Calculated properties

crystal & symmetry & case & method & remark & result \\
\hline
MgCdSe$_{2}$ & P3m1, No. 156 & cadmium on the selenium site, site at 0 0 0.63, multiplicity 1, Wyckoff letter a & r²SCAN+rVV10 with HSE06 band edges & - & free-to-bound emission linewidth at 300 K (hole capture in charge state +1) 0.39 eV \\
Ca$_{5}$Ge$_{3}$O$_{11}$ & P$\bar{1}$, No. 2 & lithium dopant on a calcium site, 2i site at (0.07, 0.45, 0.75) & r²SCAN with HSE06 band edges & - & (-/0) CTL above the VBM 1.44 eV; (-/0) CTL below the CBM 3.75 eV \\
Mo$_{15}$S$_{19}$ & P6$_{3}$/m, No. 176 & single copper impurity atom & r²SCAN & it replaces S & enthalpy of solution at saturation 1.23 eV; volume change -5.5 Å³ per solute atom \\
MgCdTe$_{2}$(112) & P$\bar{4}$m2, No. 115 & MgCdTe$_{2}$ termination above MgCdTe$_{2}$, from the bulk band edges & r²SCAN+rVV10 & - & E$_{vac}$ − E$_{CBM}$ 3.81 eV \\
Ge(SO$_{4}$)$_{2}$ & C2/c, No. 15 & neutral oxygen vacancy, 8f (0.15, 0.42, 0.58), under oxygen-rich growth conditions & r²SCAN+rVV10 & - & formation enthalpy 1.88 eV \\
Aurivillius-phase Bi$_{2}$W$_{2}$O$_{9}$ & Pbcn, No. 60 & nitrogen dopant on an oxygen site, 8d (0.09, 0.47, 0.99), at the defect's most favourable chemical potentials & r²SCAN with HSE06 band edges & - & formation energy with the Fermi level at midgap 2.70 eV \\
SrSb$_{2}$F$_{12}$ & P$\bar{1}$, No. 2 & chromium dopant on an antimony site & r²SCAN+rVV10 with HSE06 band edges & - & (0/+) CTL above the VBM 2.07 eV; (0/+) CTL below the CBM 5.17 eV; (-/0) CTL above the VBM 4.05 eV; (-/0) CTL below the CBM 3.19 eV; (2-/-) CTL above the VBM 6.62 eV; (2-/-) CTL below the CBM 0.62 eV \\
transjordanite (Ni$_{2}$P) & - & single bismuth impurity atom & r²SCAN & it replaces P; with a chemical potential of -0.6 eV for the replaced atom & heat of solution ΔH$_{sol}$ from the pure element 2.25 eV \\